First-principles data

## substrate-free ZrO2 film with a thickness of 3 cation layers, cut parallel to the (001) plane of the polar Pca21 crystal, polar c axis, 27 Å² surface cell with 2 H2O adsorbed per face and 1 H⁺ moved from the P+ face to the P− face
one-shot HSE06 on r2SCAN+rVV10 orbitals and geometries results
remark: not checked against measurements; sensitive to the arrangement of H; the k-mesh can miss a band edge
ionisation energy E_I on the P+ side: 6.83 eV
ionization energy (IE) at the face with negative polarization charge: 6.51 eV
electron affinity (EA) on the face with positive polarisation charge: 1.16 eV
electron affinity (negative polarization face): 0.83 eV
calculated energy band gap (counting any surface states): 5.68 eV